Computed values

At the hybrid DFT (HSE06) level, a carbon dopant on a boron site neighboring a carbon dopant on a boron site in cubic BN (boron nitride) (F4̄3m, No. 216) (charge -1, spin 1/2, about C1 symmetry, nucleus: C with 2 N at 1.43 to 1.44 Å and 1 C at 1.45 Å, part of the defect and with the most spin) (remark: this charge is never the stable one) shows an isotropic ¹³C hyperfine coupling constant of 640 MHz, a b(¹³C) (where A∥ = a + 2b) of 53.5 MHz, a spin-up minus spin-down electron count in the atom's Voronoi cell of 0.511 electrons, a site-projected net spin of s character (PAW sphere) of 0.091 electrons and an integrated p spin density inside the atomic PAW sphere of 0.305 electrons. At the hybrid DFT (HSE06) level, substitutional tin neighboring a copper interstitial defect in Si (silicon) (charge 0, spin 1/2, about C2v symmetry, nucleus: Si with 4 Si at 2.35 to 2.36 Å, 4.8 Å from the atom with the most spin, mean of 2 alike) (remark: probably depends on the cell's size; the isotropic part lacks core polarization) shows a ²⁹Si Fermi contact term of -76.7 MHz and a ²⁹Si anisotropic HFCC A_aniso (A∥ = A_iso + 2A_aniso) of -2.36 MHz. According to LAK ΔSCF on r2SCAN geometries, an O atom (neighbours In at 2.07 Å (which has 5 O), In at 2.12 Å (6 O), In at 2.20 Å (5 O); 2.66 Å from the defect) at interstitial H (charge -1; as H on metal; nearest metals In at 1.8 Å, In at 2.0 Å, In at 2.9 Å, In at 3.1 Å and In at 3.1 Å) in glassy In₂O₃ (remark: not checked against measurements; a learned potential made the glass; usually not the lowest form at this charge; includes a lasting rearrangement of the glass; without the cell's charged background, about 0.2 eV higher per unit of positive charge) has a ΔEB(O 1s) with respect to the pristine-film O average of -0.35 eV. According to one-shot HSE06 on r2SCAN+rVV10 orbitals and geometries, a freestanding (001)-oriented rutile TiO₂ (P42/mnm) film 10 cation layers thick (2×2 (84 Å²), 2×[O ⟶ 2 Cl] on each face) (remark: not checked against measurements; one-shot gaps come out too wide in this compound; the k-mesh can miss a band edge) has an Eea relative to the bulk conduction-band edge (mean of both sides) of 4.99 eV.